Computed values

the Ag-In-Sn compound AgInSn₂ (space group No. 123) was studied in MACE-MPA-0 (machine-learned potential), where its atomic volume equals 25 Å³/atom.